Computed values

1. Cs3TlTe2O8 (P-3m1): r2SCAN meta-GGA average volume of cesium atoms by Bader partitioning 36.2 Å^3, average volume of thallium atoms by Bader partitioning 27.6 Å^3, average volume of tellurium atoms by Bader partitioning 13.3 Å^3, average volume of oxygen atoms by Bader partitioning 19.6 Å^3
2. orthorhombic Mo₂Rh₆Pt (Fmmm, no. 69): r2SCAN meta-GGA average volume of molybdenum atoms by Bader partitioning 12.4 Å^3, average volume of rhodium atoms by Bader partitioning 14.5 Å^3, average volume of platinum atoms by Bader partitioning 16.1 Å^3
3. cubic ScCuZn₂ (Fm3̄m, no. 225): r2SCAN meta-GGA average volume of scandium atoms by Bader partitioning 10.8 Å^3, average volume of copper atoms by Bader partitioning 15.8 Å^3, average volume of zinc atoms by Bader partitioning 16.5 Å^3
4. Nb5Rh6Cu (Immm): r2SCAN meta-GGA average volume of niobium atoms by Bader partitioning 13.2 Å^3, average volume of rhodium atoms by Bader partitioning 17.4 Å^3, average volume of copper atoms by Bader partitioning 11.6 Å^3
5. rhombohedral CuAu₃Zn₄ (R3̄m, no. 166): r2SCAN meta-GGA average volume of copper atoms by Bader partitioning 13.2 Å^3, average volume of gold atoms by Bader partitioning 20.0 Å^3, average volume of zinc atoms by Bader partitioning 11.5 Å^3
6. monoclinic K₂CaPaSe₄ (P2/m, no. 10): r2SCAN+rVV10 average volume of potassium atoms by Bader partitioning 21.5 Å^3, average volume of calcium atoms by Bader partitioning 14.0 Å^3, average volume of protactinium atoms by Bader partitioning 21.7 Å^3, average volume of selenium atoms by Bader partitioning 39.7 Å^3
7. monoclinic NbNi₄P₁₆ (C2/c, no. 15): r2SCAN meta-GGA average volume of niobium atoms by Bader partitioning 12.7 Å^3, average volume of nickel atoms by Bader partitioning 10.7 Å^3, average volume of phosphorus atoms by Bader partitioning 15.9 Å^3
8. orthorhombic Y₃In₂Al (Cmmm, no. 65): r2SCAN meta-GGA average volume of yttrium atoms by Bader partitioning 18.3 Å^3, average volume of indium atoms by Bader partitioning 33.2 Å^3, average volume of aluminum atoms by Bader partitioning 31.4 Å^3
9. rhombohedral RbSr₂AtO₆ (R3̄, no. 148): r2SCAN meta-GGA average volume of rubidium atoms by Bader partitioning 24.9 Å^3, average volume of strontium atoms by Bader partitioning 18.9 Å^3, average volume of astatine atoms by Bader partitioning 11.2 Å^3, average volume of oxygen atoms by Bader partitioning 17.2 Å^3
10. orthorhombic TiW₂Si₆ (C222, no. 21): r2SCAN meta-GGA average volume of titanium atoms by Bader partitioning 9.2 Å^3, average volume of tungsten atoms by Bader partitioning 15.4 Å^3, average volume of silicon atoms by Bader partitioning 13.6 Å^3
11. triclinic Ca₂Ag₅F₁₂ (P1̄, no. 2): r2SCAN meta-GGA average volume of silver atoms by Bader partitioning 17.2 Å^3, average volume of calcium atoms by Bader partitioning 11.2 Å^3, average volume of fluorine atoms by Bader partitioning 13.5 Å^3
12. monoclinic SrCa₄Pt₂ (P2₁/m, no. 11): r2SCAN meta-GGA average volume of strontium atoms by Bader partitioning 25.9 Å^3, average volume of calcium atoms by Bader partitioning 20.2 Å^3, average volume of platinum atoms by Bader partitioning 52.4 Å^3
13. cubic Cu₄ZnSn (F4̄3m, no. 216): r2SCAN meta-GGA average volume of copper atoms by Bader partitioning 12.5 Å^3, average volume of zinc atoms by Bader partitioning 13.4 Å^3, average volume of tin atoms by Bader partitioning 19.0 Å^3
14. Ac2HgS4 (C2/m): r2SCAN+rVV10 average volume of mercury atoms by Bader partitioning 30.8 Å^3, average volume of actinium atoms by Bader partitioning 24.8 Å^3, average volume of sulfur atoms by Bader partitioning 32.2 Å^3
15. orthorhombic ZnAlF₅·2H₂O (Imma, no. 74): r2SCAN meta-GGA average volume of zinc atoms by Bader partitioning 8.5 Å^3, average volume of aluminum atoms by Bader partitioning 3.0 Å^3, average volume of oxygen atoms by Bader partitioning 16.8 Å^3, average volume of hydrogen atoms by Bader partitioning 1.7 Å^3, average volume of fluorine atoms by Bader partitioning 13.4 Å^3
16. triclinic C₁₀H₆Cl₄GaNSe₂ (P1̄, no. 2): r2SCAN+rVV10 average volume of nitrogen atoms by Bader partitioning 14.7 Å^3, average volume of hydrogen atoms by Bader partitioning 6.3 Å^3, average volume of gallium atoms by Bader partitioning 10.7 Å^3, average volume of carbon atoms by Bader partitioning 10.3 Å^3, average volume of selenium atoms by Bader partitioning 26.3 Å^3, average volume of chlorine atoms by Bader partitioning 33.1 Å^3
17. hexagonal La₃Pd₃Au₂ (P6̄2m, no. 189): r2SCAN meta-GGA average volume of lanthanum atoms by Bader partitioning 21.6 Å^3, average volume of palladium atoms by Bader partitioning 23.1 Å^3, average volume of gold atoms by Bader partitioning 27.2 Å^3
18. monoclinic Y₄Ga₂Sn₅ (P2/m, no. 10): r2SCAN meta-GGA average volume of yttrium atoms by Bader partitioning 17.6 Å^3, average volume of gallium atoms by Bader partitioning 23.9 Å^3, average volume of tin atoms by Bader partitioning 31.8 Å^3
19. trigonal Ta₃SBr₆Cl (P3m1, no. 156): r2SCAN+rVV10 average volume of tantalum atoms by Bader partitioning 13.9 Å^3, average volume of sulfur atoms by Bader partitioning 24.3 Å^3, average volume of bromine atoms by Bader partitioning 29.8 Å^3, average volume of chlorine atoms by Bader partitioning 26.0 Å^3
20. C19H15BiO4S (P-1): r2SCAN+rVV10 average volume of hydrogen atoms by Bader partitioning 6.7 Å^3, average volume of carbon atoms by Bader partitioning 11.1 Å^3, average volume of bismuth atoms by Bader partitioning 24.0 Å^3, average volume of oxygen atoms by Bader partitioning 15.8 Å^3, average volume of sulfur atoms by Bader partitioning 7.3 Å^3
21. Gd3NbO4S3 (Pna21): r2SCAN meta-GGA average volume of gadolinium atoms by Bader partitioning 14.9 Å^3, average volume of niobium atoms by Bader partitioning 10.3 Å^3, average volume of oxygen atoms by Bader partitioning 12.5 Å^3, average volume of sulfur atoms by Bader partitioning 24.9 Å^3
22. Rb2(OH)I (P21/m): r2SCAN+rVV10 average volume of rubidium atoms by Bader partitioning 29.1 Å^3, average volume of oxygen atoms by Bader partitioning 21.4 Å^3, average volume of hydrogen atoms by Bader partitioning 4.2 Å^3, average volume of iodine atoms by Bader partitioning 59.2 Å^3
23. tetragonal CrAg₃Au₁₂ (P4/mmm, no. 123): r2SCAN meta-GGA average volume of chromium atoms by Bader partitioning 11.3 Å^3, average volume of silver atoms by Bader partitioning 15.2 Å^3, average volume of gold atoms by Bader partitioning 18.4 Å^3
24. rhombohedral K₃Pa₃PuSe₈ (R3̄m, no. 166): r2SCAN+rVV10 average volume of potassium atoms by Bader partitioning 21.8 Å^3, average volume of protactinium atoms by Bader partitioning 22.1 Å^3, average volume of plutonium atoms by Bader partitioning 22.0 Å^3, average volume of selenium atoms by Bader partitioning 38.4 Å^3